Calculated properties

DFT (PBEsol) run on MoPt (space group P4/mmm) finished: resistivity at 300 K = 23.3 μΩ cm
r2SCAN meta-GGA run on Nb₂Ti₂CN₂ (space group No. 44) finished: resistivity at 300 K = 48.3 μΩ cm